At the PBEsol level, the (100) face of orthorhombic perovskite NaOsO₃ (d_slab = 8.0 Å) shows a work function of 4.7 eV.
At the HSE06 level, the (100) face of Pt₄Pd₃Sb (space group I4/mmm) (d_slab = 9.9 Å) shows a calculated band gap of 0.0 eV.
At the r2SCAN level, the (100) face of Au₃Ag₈ (space group C2/m) (d_slab = 8.7 Å) shows a mean distance to the nearest neighbour of 2.834 Å, a distance between the film's outermost nuclei of 8.177 Å and a shortest distance between two atoms of 2.772 Å.
According to r2SCAN, Ga on the In site (site 2 of 3) in In₅Se₆ (space group C2/m) (1 out of 15) has a substitution energy of 0.5 eV.
At the r2SCAN+D3(BJ)-ATM level, the (112̄0) face of TiNbMo₄Ru₂ (space group R3̄m) (d_slab = 8.8 Å) shows a calculated band gap of 0.0 eV.
According to PBEsol, Ti₄ZnGe₇ (space group I4̄m2) has a bulk modulus of 122 GPa.
According to PET-OMAD-S (machine-learned potential), the (010) face of Ag₅In₄ (space group P1̄) (d_slab = 9.1 Å) (remark: doubtful) has a surface energy of 0.8 J/m2.
At the r2SCAN level, the (112̄0) face of Sn₂Ge₃SeTe₄ (space group R3m) (d_slab = 8.5 Å) shows a calculated smallest direct gap of 1.005 eV.
According to BEEF-vdW, Ni₅PdC₂ (space group C2) (remark: doubtful: it includes the strain energy of another functional's geometry) has an energy of formation of 0.1 eV/atom.
According to HSE06, a (100) film of ScHfIr2 (about 9 Å thick ({110} on the underlying cubic axes), with Pt for the outermost Ir) has a calculated band gap of 0.0 eV.
At the GFN1-xTB (tight binding) level, Zr2Ti2SeS7 (space group Cm) (remark: doubtful: the gap is so narrow that the bands may be inverted) shows a mean electron mass of 1.80 m_e.
At the r2SCAN level, the (101̄0) face of NiRhF₆ (space group R3̄) (d_slab = 5.7 Å) shows an electron affinity of 7.7 eV.